Calculated properties

Ruddlesden-Popper strontium orthostannate (110) surface (space group I4/mmm, no. 139), terminated by a half-occupied layer of O over Sr$_{2}$SnO$_{2}$ by r²SCAN → outward displacement of the outermost O atoms relative to the slab centre -0.36 Å
Na2AuBi (space group Cmcm), (100) surface, ending in Na over AuBi by r²SCAN+rVV10 → outward displacement of the outermost Na atoms relative to the slab centre -0.20 Å
rock-salt HgTe (space group Fm-3m), (110) surface, ending in HgTe over HgTe by r²SCAN+rVV10 → outward displacement of the outermost Hg atoms relative to the slab centre -0.17 Å, outward displacement of the outermost Te atoms relative to the slab centre 0.01 Å
Al$_{4}$Tb (011) surface (space group Imma, no. 74), terminated by a half-occupied layer of Al over Tb by r²SCAN → outward displacement of the outermost Al atoms relative to the slab centre -0.67 Å
C$_{12}$H$_{12}$F$_{4}$O$_{8}$Zn (101) surface (space group P$\bar{1}$, no. 2), terminated by H (out of HF) over H, a half-occupied layer of H$_{2}$C$_{2}$O$_{2}$, F (out of HF) and H$_{2}$CF by r²SCAN+rVV10 → outward displacement of the outermost H atoms relative to the slab centre 0.00 Å
CRu$_{2}$Si$_{2}$Y$_{2}$ (001) surface (space group C2/m, no. 12), terminated by Si over Ru by r²SCAN → outward displacement of the outermost Si atoms relative to the slab centre 0.01 Å
CuSbOSe (space group Aem2), (110) surface, ending in Sb over Se by r²SCAN → outward displacement of the outermost Sb atoms relative to the slab centre -0.65 Å
Nb5Mn3 (space group P4/mmm), (110) surface, ending in Nb5Mn3 over Nb5Mn3 by r²SCAN → outward displacement of the outermost Nb atoms relative to the slab centre -0.01 Å, outward displacement of the outermost Mn atoms relative to the slab centre -0.23 Å